Computed values

crystal, system, theory, remark, energy of the -1/-2 transition level relative to the valence-band edge of In0.5Ga0.5As [eV]
"As dangling bond (backed by one Al, one Ga and one In) with added F near the interface of Al2O3 on As-terminated In0.5Ga0.5As(001)", "0.8 Å into the In0.5Ga0.5As from interface 2, the lower As-terminated (001) face of In0.5Ga0.5As against Al2O3", HISS, one site in one model; a lower structure may be missing; the passivant doesn't stay bonded at the defect; the defect moves or rebonds away from this site; the same calculation in HSE06 missed its lab check, 0.56